[DFT-r2SCAN] amorphous-phase InGaZnO4, O atom (bonded to 2 In and 1 Ga; 2.88 Å from the defect) at an O vacancy with one H 3.5 Å away (charge -1; as H on metal; the missing O was bonded to 3 In and 1 Ga; the metals nearest to the vacant site are In at 1.6 Å, In at 1.8 Å, In at 2.2 Å, Zn at 3.5 Å and Ga at 3.6 Å) (remark: such values missed their lab check; a learned potential made the glass; metals trap two of the electrons, and in HSE06 such forms are almost never as stable as charge +1): ¹⁷O quadrupole coupling C_Q (eQV_zz/h) = 4.06 MHz, electric field gradient asymmetry parameter = 0.15
[LAK on r²SCAN geometries] a-In–Ga–Zn–O with cation ratio In:Ga:Zn = 3:2:1, Zn atom (neighbours O at 1.97, 2.04, 2.09 and 2.25 Å; H at 1.73 Å; nearest metal Zn at 3.16 Å; 1.73 Å from the defect) at interstitial H (charge -1; as H on metal; nearest metals Zn at 1.7 Å, In at 2.0 Å, Ga at 3.0 Å, In at 3.3 Å and Zn at 3.4 Å) (remark: such values missed their lab check; a learned potential made the glass; usually not the lowest form at this charge; includes a lasting rearrangement of the glass; the sign means little, as η is near 1): ⁶⁷Zn NQCC (C_Q) = 7.3 MHz, electric field gradient asymmetry parameter = 0.97
[DFT-r2SCAN] hexagonal La2O3 (P-3m1), N on O's site, net spin 0 μB at charge +1 and 1 μB at charge 0, in a metastable form at charge 0 (remark: one charge is never the lowest (negative U); the host also self-traps holes; from an extrapolated curve; such barriers missed their lab check, and real ones can be far lower): Marcus barrier for valence-band hole capture by the 0 charge state = 1.77 eV
[HSE06 ΔSCF on r²SCAN+rVV10 geometries] fluorinated m-HfO2(-111) at a coverage of 18.3 F atoms nm⁻², surface Hf atom (bonded to 4 F and 4 O; 2.2 Å below the adsorbate-free surface's top heavy atom; one of 2 alike) beside intact adsorbed CoCp(CO)2, adsorbed at an areal density of 0.76/nm² (remark: its lab check passed, but had no case like this; the surface is metastable, as it has a lower form; a bond of the surface opens; less sure, as electrons probably drifted into a level that the hole pulls down; less sure for a transition metal in a compound): Hf 4f7/2 binding energy shift relative to the substrate peak = 0.90 eV
[DFT-r2SCAN] amorphous-phase In2O3, O atom (bonded to 3 In; to 4 In without the defect; 2.39 Å from the defect) at an O vacancy (charge +2; the missing O was bonded to 4 In; nearest metals In at 2.1 Å, In at 2.1 Å, In at 2.6 Å, In at 3.0 Å and In at 3.5 Å) (remark: such values missed their lab check; a learned potential made the glass): ¹⁷O quadrupole coupling C_Q (eQV_zz/h) = 4.41 MHz, electric field gradient asymmetry parameter = 0.13
[LAK on r²SCAN geometries] GaAs (space group F-43m) doped with Ca to 1.4×10²¹ cm⁻³ (6.25% substitution of Ga), periodic neutral impurities, r2SCAN lattice of the undoped host, spin-orbit coupling neglected (remark: the same calculation in HSE06 missed its lab check): calculated change in Eg on adding as many holes to the undoped host in jellium = 0.001 eV, blue shift of the absorption edge of the undoped host at the same hole concentration in jellium = 0.626 eV, Drude effective mass of the pure host with as many valence-band holes on a homogeneous negative background = 0.456 mₑ, unscreened plasma frequency ħω_p (undoped host, same hole density, compensating jellium) = 2.04 eV
[DFT-HSE06] wurtzite GaN (P63mc), P_N–P_N, charge +1, spin 1/2, about Cs symmetry, nucleus: N with 4 Ga at 1.92 to 1.96 Å, 3.3 Å from the atom with the most spin, mean of 2 alike (remark: this charge is never the stable one): ¹⁴N Fermi contact hyperfine constant = 8.12 MHz, dipolar hyperfine coupling T of ¹⁴N (A∥ = A_iso + 2T) = 3.07 MHz, e²Qq/h (¹⁴N) = 0.25 MHz, asymmetry parameter η = 0.53, ∫(ρ↑ − ρ↓) dV over the atom's Voronoi cell = 0.059 electrons, atomic s spin population ρs (PAW sphere) = 0.004 electrons
[optB88-vdW//rev-vdW-DF2] COOH adsorbed on Ru(10-15) precovered with 0.6 cymene per nm², 1.69 nm² cell, cymene: p-cymene (remark: the same calculation in rev-vdW-DF2 missed its lab check on clean surfaces; the search may have missed a lower arrangement of the layer; the clean surface's cell may differ in width): weakening of adsorption relative to the clean surface (positive if weaker) = -0.05 eV
[harmonic transition-state theory on r²SCAN+rVV10//rev-vdW-DF2] reaction H2* → 2 H* on Al-terminated θ-CuAl2(001) precovered with 7.5 I per nm², 1.46 nm² surface supercell (remark: the same calculation in rev-vdW-DF2 missed its lab check on clean surfaces' barriers; the surface itself rearranges; the layer rearranges into a higher form than its reference, and a lower one may exist; may include a further rebuilding of the surface): log10(k1/s⁻¹), forward step, T = 200 °C = -1.5, log10(k1/s⁻¹), forward step, T = 300 °C = 0.3, log10(k1/s⁻¹), forward step, T = 400 °C = 1.6, log10 of the site-normalized backward rate constant in s⁻¹ at unit coverages, 300 °C = 4.6, log₁₀ of the reaction probability per gas-surface collision at 300 °C, without blocking by the layer = -10.8
[DFT-HSE06] polar o-ZrO2 co-doped with cation-site Y (3.12%) and anion-site Cl (1.56%), fully relaxed Zr31YO63Cl supercell, one special quasi-random structure (remark: not checked against measurements): Hill bulk modulus, BH = 197 GPa, VRH shear modulus = 104 GPa
[RPBE//r²SCAN+rVV10] otherwise clean AlAs(110) surface, reaction SiH3* → SiH2* + H* (decomposition of an adsorbed fragment; the group's H moves to a surface Al atom that is two bonds from its site, and its Si atom bonds to a surface As atom that is three or more bonds from its site) at two bonded surface atoms (Al-SiH3 and As-H), 1.36 nm² surface cell (remark: r2SCAN+rVV10 missed its lab check on barriers): activation energy = 0.94 eV, reverse barrier = 0.73 eV
[rev-vdW-DF2] reaction CH* → C* + H* on Ni-terminated δ-Ni2Si(100) (axes b < a < c) precovered with 13.4 Si per nm², 1.05 nm² surface supercell (remark: this method missed its lab check on clean surfaces' barriers; the surface itself rearranges): reverse barrier referenced to the products adsorbed separately = 1.37 eV
[r²SCAN on HSE06 geometries] alpha-quartz GeO2 (P3121), Al on Ge's site next to Si on Ge's site, charge +1, spin 1, about C1 symmetry, nucleus: Ge with 4 O at 1.71 to 1.86 Å, 1.86 Å from the atom with the most spin: ⁷³Ge quadrupolar coupling constant = -48.5 MHz, ∫(ρ↑ − ρ↓) dV over the atom's Voronoi cell = -0.013 electrons
[DFT-r2SCAN] 4H-SiC (P63mc), P_Si–Be_Si, 4H polytype, charge -1, Cs symmetry, atom: the defect's P, with 4 C as neighbours: largest wavenumber from the one-atom partial Hessian (rest of the lattice frozen) = 543 1/cm, second-highest vibrational wavenumber from the single-atom partial Hessian (all other atoms frozen) = 512 1/cm, Einstein wavenumber along the softest principal axis (all other atoms fixed) = 488 1/cm
[ωB97M-V//r²SCAN+rVV10] bare InP(110), etch step *InF + HF(g) → *InF-F + H (on 1 P), where F is shared with In (HF splitting its H-F bond; once the site has reacted with 1 HF), 1.47 nm² cell (remark: not checked against measurements; a barrierless path may exist; a higher saddle may lie on the way; a lower path may exist): intrinsic barrier from the adsorbed state = 0.85 eV, saddle-point energy relative to the separated reactants = -0.25 eV, Ea,rev (from an intermediate) = 0.56 eV
[r²SCAN+rVV10] (101) surface of α-cristobalite SiO2 with a single-silanol density of 4.9 nm⁻², C atom (in CH2Zn; bonded to 2 H and Zn) of the adsorbed product of the step O-ZnMe* + H → O-Zn(CH2)* + H2 (earlier: ZnMe2 binds at O-H and loses Me as CH4), adsorbed at an areal density of 0.61/nm² (remark: the product may have lower forms): bond length d(C-H) = 1.09 angstrom, bond length d(C-Zn) = 1.87 angstrom, height above the topmost non-hydrogen atom of the adsorbate-free surface = 2.4 angstrom
[r²SCAN+rVV10] Sb cluster with 4 atoms on Pt(111), most stable isomer not lying flat on the surface (remark: the program warned about an electronic state): min. d(Sb–Sb), intracluster = 2.76 angstrom, d_min(Pt_surf) = 2.54 angstrom, total Bader charge of the cluster = 1.81 e, net spin magnetisation of the cluster by Hirshfeld partitioning = 0.0 μ_B, E_adh (vs. isolated cluster at its as-adsorbed geometry, positive if bound) = 10.28 eV
[DFT-r2SCAN] Hf0.5Zr0.5O2:Ho (Pca2₁, 12.5% cation-site substitution, 3.12% of O sites vacant for charge balance), 0 GPa, one Hf14Zr14Ho4O62 quasirandom supercell, lowest of the unconstrained ferroelectric switching paths found, 32 formula units (remark: not checked against measurements): switching barrier Eb = 68.5 meV per formula unit
[ωB97X-D3(BJ)] the gas-phase ligand exchange SiH2I2 + Al(CH3)2Cl → SiHClI2 + AlH(CH3)2: d(Si-H) for the reacting bond of reactant 1 = 1.48 angstrom, Mayer bond index for the Si-H bond that reacts in the first reactant = 0.94, Hirshfeld charge of Si in the first reactant = 0.24 e, length of the reacting Al–Cl bond in the second reactant = 2.11 angstrom, Al-Cl Mayer BO (reacting bond, reactant 2) = 1.14, Hirshfeld atomic charge q(Al) in the second reactant = 0.58 e
[ωB97X-D3(BJ)] transition state of the gas-phase protolysis Mo(N(CH3)2)4 + (CH3)3CNH2 → Mo((CH3)3CNH)(N(CH3)2)3 + HN(CH3)2, singlet PES: length of the Mo-N bond being cleaved = 2.19 angstrom, Mayer bond order (MBO) of the Mo–N bond being broken = 0.53, length of the H-N bond being cleaved = 1.45 angstrom, Mayer bond order (MBO) of the H–N bond being broken = 0.33, Mo···N separation in the nascent bond = 2.33 angstrom, Mayer's bond order for the nascent molybdenum-nitrogen bond = 0.48
[DFT-HSE06] interstitial Pt inside the layer in free-standing monolayer 2H-MoTe2 (remark: the spin is unsure; such sites, shapes and spins missed their lab check): M_tot (spin only, q = +2) = 2 μ_B
[r²SCAN+rVV10] (001)-oriented SrVO3/P4mm-PbZr0.5Ti0.5O3/SrVO3 heterostructure with SrO-terminated electrodes under short-circuit boundary conditions, 17 cation planes thick, ending in (Zr,Ti)O2, ordered alloy, cubic perovskite SrVO3 strained to fit the film, abrupt single-domain model, planes counted from the interface that the polarization points away from (remark: not checked against measurements): mean Bader charge per cation in cation plane 7 = 2.47 e, mean Bader charge per cation in cation plane 8 = 1.41 e, mean Bader charge per cation in cation plane 9 = 2.47 e, mean Bader charge per cation in cation plane 10 = 1.41 e, mean Bader charge per cation in cation plane 11 = 2.47 e, mean Bader charge per cation in cation plane 12 = 1.41 e
[DFT-PBEsol] surface-hydroxylated α-Al2O3(0001) with bridge-bonded OH at an areal density of 15.3 nm⁻², band of the O-H stretch of hydrogen-bonded OH bonded to two Al (the lower in wavenumber of 2 such; one mode per cell) at the reacting site after the step O-H* + SiPh(OMe)3 → O-SiPh(OMe)2* + MeOH, 1.4 nm² supercell (remark: the product may have lower forms): average length of the bonds undergoing the stretching vibration = 0.985 angstrom
[RPBE//rev-vdW-DF2] Hf(NH2)Br2(ads) → Hf(NH2)Br(ads) + Br(ads) on HfN(100) with mixed Hf/N termination (remark: this method puts whole depositions too far uphill): reaction energy with each species adsorbed separately = -0.23 eV
[r²SCAN with HSE06 band edges] rhombohedral BaTiO3 (R3m), Ta on Ti's site, with the pure elements as reservoirs (remark: not checked against measurements): formation energy for EF in the middle of the band gap = -0.78 eV, equilibrium charge state for a mid-gap Fermi level = 1 e
[r²SCAN ΔSCF] monoclinic Ga2O3, Mg_Ga–Cl_O, charge 0, on the Ga site with 6 O at 1.94 to 2.07 Å and the O site with 3 Ga at 1.84 to 1.94 Å, atom: Ga with 3 O at 1.80 to 1.82 Å and 1 Cl at 2.24 Å, 2.2 Å from the defect (remark: such values missed their lab check, which had only other elements): Ga 2p core-level shift relative to the same site in the perfect crystal = 0.65 eV, Ga 2p binding energy minus its site-averaged value in the defect-free lattice = 0.70 eV, Ga 2p initial-state CLS vs. the equivalent site in defect-free bulk = 0.79 eV, core-hole screening component of the gallium 2p XPS chemical shift vs. the same crystallographic site in the defect-free crystal = -0.14 eV
[r²SCAN with semicore states] amorphous indium gallium oxide with an atomic In:Ga ratio of 1:1, O atom (bonded to 1 In and 2 Ga at 1.86 to 2.09 Å), undefected host, quenched structure no. 8 (remark: such values missed their lab check; a learned potential made the glass): ¹⁷O quadrupole coupling C_Q (eQV_zz/h) = 5.82 MHz
[ωB97X-D3(BJ)] intermediate of the gas-phase ligand exchange Sc(Me-amd)Cp2 + AlH3 → ScHCp2 + AlH2(Me-amd), singlet, with both the old and the new bonds; Me-amd: N,N'-dimethylacetamidinate: aluminum–nitrogen distance for the bond that the reaction forms = 1.91 angstrom, Mayer bond order of the new Al–N bond made by the reaction = 0.74
[DFT-r2SCAN] Ti solute at the Σ9(114)[1-10] STGB in fcc Rh, substitutional at the most compressed Rh site, one solute per 1.23 nm² (remark: this method missed its lab check): segregation energy from substitutional solution in bulk rhodium (negative when the solute is bound) = 0.18 eV
[DFT-PBEsol] cubic Al (Fm-3m), In_Al at the 60° 1/2⟨110⟩ dislocation, Burgers vector b = 1/2⟨110⟩, ξ = ⟨110⟩, glide on (111), linear defect density of 1 per 8.5 Å: bulk value of the shortest In bond length = 2.89 angstrom, net charge on the indium atom from Löwdin population analysis, in the bulk = -0.09 e
[LAK on r²SCAN geometries] amorphous indium gallium oxide with an atomic In:Ga ratio of 3:1, O atom (bonded to 3 In and 1 Ga; 3.34 Å from the defect) at interstitial H (charge -1; as a hydroxyl; nearest metals In at 2.5 Å, In at 2.6 Å, In at 2.8 Å, In at 3.0 Å and In at 3.3 Å) (remark: such values missed their lab check; a learned potential made the glass; it may ionize in a larger cell; metals trap two of the electrons, and in HSE06 such forms are almost never as stable as charge +1): ¹⁷O quadrupole coupling C_Q (eQV_zz/h) = -2.85 MHz
[DFT-HSE06] 2H-AlN, Zn_Al–Ca_Al, charge -1, spin 1/2, about Cs symmetry, nucleus: Zn with 4 N at 1.99 to 2.03 Å, part of the defect, 2.03 Å from the atom with the most spin: ⁶⁷Zn quadrupolar coupling constant CQ = 16.8 MHz, asymmetry parameter η = 0.30, ∫(ρ↑ − ρ↓) dV over the atom's Voronoi cell = 0.013 electrons, atomic s spin population ρs (PAW sphere) = -0.005 electrons, PAW-sphere p spin population of the atom = -0.004 electrons, integrated d spin density inside the atomic PAW sphere = 0.024 electrons